Computed values

When the (11-23) surface of Ni6ZnGa8 (space group R-3) is calculated with the study of adsorption in BEEF-vdW (on RPBE's structures), the σ$_{BEEF}$-vdW(ΔE$_{ads}$(H)) is 0.10 eV, the standard deviation σ$_{BEEF}$ of the binding energy of adsorbed CO is 0.11 eV and the Bayesian error estimate (BEEF-vdW) for the difference in hydrogen and CO adsorption energies is 0.07 eV.

When the (0 0 1) surface plane of Sc$_2$PtSi$_3$ (space group No. 11) (slab: large) is calculated with the study of adsorption in BEEF-vdW (on RPBE's structures), the σ$_{BEEF}$-vdW(ΔE$_{ads}$(H)) is 0.07 eV, the standard deviation σ$_{BEEF}$ of the binding energy of adsorbed CH$_3$ is 0.10 eV and the Bayesian error estimate (BEEF-vdW) for the difference in hydrogen and CH$_3$ adsorption energies is 0.05 eV.

When the (1 2 1) surface plane of Fe$_4$Pt (space group No. 87) (slab: large) is calculated with the study of adsorption in BEEF-vdW (on RPBE's structures), the σ$_{BEEF}$-vdW(ΔE$_{ads}$(H)) is 0.07 eV, the σ$_{BEEF}$-vdW(ΔE$_{ads}$(N)) is 0.28 eV and the σ$_{BEEF}$-vdW(ΔE$_{ads}$(H) − ΔE$_{ads}$(N)) is 0.23 eV.

We ran the study of adsorption in BEEF-vdW (on RPBE's structures) on the (10$\bar{1}$2) surface plane of Fe$_3$Al$_2$Si (space group No. 164) and found that its σ$_{BEEF}$-vdW(ΔE$_{ads}$(H)) is 0.08 eV, its σ$_{BEEF}$-vdW(ΔE$_{ads}$(S)) is 0.17 eV and its σ$_{BEEF}$-vdW(ΔE$_{ads}$(H) − ΔE$_{ads}$(S)) is 0.14 eV.

When the (2 2 1) surface plane of Nb$_3$Al$_2$N (space group No. 213) is calculated with the study of adsorption in BEEF-vdW (on RPBE's structures), the σ$_{BEEF}$-vdW(ΔE$_{ads}$(H)) is 0.09 eV.

When the (11$\bar{2}$3) surface plane of Ti$_3$ON (space group No. 161) is calculated with the study of adsorption in BEEF-vdW (on RPBE's structures), the σ$_{BEEF}$-vdW(ΔE$_{ads}$(H)) is 0.07 eV.

When the (01$\bar{1}$2) surface plane of Ga$_2$Ti$_5$N$_3$ (space group No. 166) is calculated with the study of adsorption in BEEF-vdW (on RPBE's structures), the σ$_{BEEF}$-vdW(ΔE$_{ads}$(H)) is 0.07 eV.

When the (001) surface of Ca2Pd5As2 (space group P4/mmm) is calculated with the study of adsorption in BEEF-vdW (on RPBE's structures), the σ$_{BEEF}$-vdW(ΔE$_{ads}$(H)) is 0.12 eV, the standard deviation σ$_{BEEF}$ of the binding energy of adsorbed CO is 0.13 eV and the Bayesian error estimate (BEEF-vdW) for the difference in hydrogen and CO adsorption energies is 0.15 eV.

When the (01$\bar{1}$1) surface plane of Nb$_2$C (space group No. 164) is calculated with the study of adsorption in BEEF-vdW (on RPBE's structures), the σ$_{BEEF}$-vdW(ΔE$_{ads}$(H)) is 0.07 eV, the standard deviation σ$_{BEEF}$ of the binding energy of adsorbed OH is 0.28 eV and the Bayesian error estimate (BEEF-vdW) for the difference in hydrogen and OH adsorption energies is 0.23 eV.

We ran the study of adsorption in BEEF-vdW (on RPBE's structures) on the (111) surface of NbSi (space group Cmcm) and found that its σ$_{BEEF}$-vdW(ΔE$_{ads}$(H)) is 0.07 eV, its σ$_{BEEF}$-vdW(ΔE$_{ads}$(N)) is 0.26 eV and its σ$_{BEEF}$-vdW(ΔE$_{ads}$(H) − ΔE$_{ads}$(N)) is 0.26 eV.

When the (10$\bar{1}$7) surface plane of PdCu$_6$ (space group No. 166) is calculated with the study of adsorption in BEEF-vdW (on RPBE's structures), the σ$_{BEEF}$-vdW(ΔE$_{ads}$(H)) is 0.10 eV, the standard deviation σ$_{BEEF}$ of the binding energy of adsorbed CO is 0.12 eV and the Bayesian error estimate (BEEF-vdW) for the difference in hydrogen and CO adsorption energies is 0.06 eV.

When the (1 0 0) surface plane of Ta$_3$Ru$_5$B$_2$ (space group No. 127) is calculated with the study of adsorption in BEEF-vdW (on RPBE's structures), the σ$_{BEEF}$-vdW(ΔE$_{ads}$(H)) is 0.05 eV.

We ran the study of adsorption in BEEF-vdW (on RPBE's structures) on the (1 3 1) surface plane of PrCuGa$_2$ (space group No. 65) and found that its σ$_{BEEF}$-vdW(ΔE$_{ads}$(H)) is 0.06 eV, its σ$_{BEEF}$-vdW(ΔE$_{ads}$(S)) is 0.17 eV and its σ$_{BEEF}$-vdW(ΔE$_{ads}$(H) − ΔE$_{ads}$(S)) is 0.14 eV.

When the (2 1 1) surface plane of Nb$_4$CoSi (space group No. 124) is calculated with the study of adsorption in BEEF-vdW (on RPBE's structures), the σ$_{BEEF}$-vdW(ΔE$_{ads}$(H)) is 0.06 eV.

When the (1 3 1) surface plane of Zr$_3$ON (space group No. 12) (slab: large) is calculated with the study of adsorption in BEEF-vdW (on RPBE's structures), the σ$_{BEEF}$-vdW(ΔE$_{ads}$(H)) is 0.12 eV.

When the (1 2 1) surface plane of zeta-Fe2N-type W$_2$C (slab: large) is calculated with the study of adsorption in BEEF-vdW (on RPBE's structures), the σ$_{BEEF}$-vdW(ΔE$_{ads}$(H)) is 0.07 eV.

When the (010) surface of BiCu3S4 (space group Pmn21) is calculated with the study of adsorption in BEEF-vdW (on RPBE's structures), the σ$_{BEEF}$-vdW(ΔE$_{ads}$(H)) is 0.13 eV, the standard deviation σ$_{BEEF}$ of the binding energy of adsorbed CH$_3$ is 0.15 eV and the Bayesian error estimate (BEEF-vdW) for the difference in hydrogen and CH$_3$ adsorption energies is 0.05 eV.

When the (3 3 1) surface plane of Pd$_3$S$_4$ (space group No. 227) is calculated with the study of adsorption in BEEF-vdW (on RPBE's structures), the σ$_{BEEF}$-vdW(ΔE$_{ads}$(H)) is 0.15 eV, the standard deviation σ$_{BEEF}$ of the binding energy of adsorbed CO is 0.16 eV and the Bayesian error estimate (BEEF-vdW) for the difference in hydrogen and CO adsorption energies is 0.11 eV.

When the (10$\bar{1}$4) surface plane of Ni$_{15}$O$_{16}$ (space group No. 166) is calculated with the study of adsorption in BEEF-vdW (on RPBE's structures), the σ$_{BEEF}$-vdW(ΔE$_{ads}$(H)) is 0.22 eV, the σ$_{BEEF}$-vdW(ΔE$_{ads}$(O)) is 0.24 eV and the σ$_{BEEF}$-vdW(ΔE$_{ads}$(H) − ΔE$_{ads}$(O)) is 0.43 eV.

We ran the study of adsorption in BEEF-vdW (on RPBE's structures) on the (0001) surface plane of Ti$_4$VSi$_3$ (space group No. 162) (slab: large) and found that its σ$_{BEEF}$-vdW(ΔE$_{ads}$(H)) is 0.09 eV, its σ$_{BEEF}$-vdW(ΔE$_{ads}$(S)) is 0.10 eV and its σ$_{BEEF}$-vdW(ΔE$_{ads}$(H) − ΔE$_{ads}$(S)) is 0.10 eV.

We ran the study of adsorption in BEEF-vdW (on RPBE's structures) on the (100) surface of LiDyPd6O8 (space group Pm-3) and found that its σ$_{BEEF}$-vdW(ΔE$_{ads}$(H)) is 0.18 eV, its σ$_{BEEF}$-vdW(ΔE$_{ads}$(S)) is 0.28 eV and its σ$_{BEEF}$-vdW(ΔE$_{ads}$(H) − ΔE$_{ads}$(S)) is 0.36 eV.

We ran the study of adsorption in BEEF-vdW (on RPBE's structures) on the (0001) surface of Ta7Co6 (space group R-3m) and found that its σ$_{BEEF}$-vdW(ΔE$_{ads}$(H)) is 0.05 eV.

When the (1 3 1) surface plane of YNiGe$_2$ (space group No. 63) is calculated with the study of adsorption in BEEF-vdW (on RPBE's structures), the σ$_{BEEF}$-vdW(ΔE$_{ads}$(H)) is 0.08 eV, the σ$_{BEEF}$-vdW(ΔE$_{ads}$(S)) is 0.17 eV and the σ$_{BEEF}$-vdW(ΔE$_{ads}$(H) − ΔE$_{ads}$(S)) is 0.19 eV.

We ran the study of adsorption in BEEF-vdW (on RPBE's structures) on the (1 1 1) surface plane of NiSi$_2$ (space group No. 225) and found that its σ$_{BEEF}$-vdW(ΔE$_{ads}$(H)) is 0.11 eV, its standard deviation σ$_{BEEF}$ of the binding energy of adsorbed CO is 0.12 eV and its Bayesian error estimate (BEEF-vdW) for the difference in hydrogen and CO adsorption energies is 0.10 eV.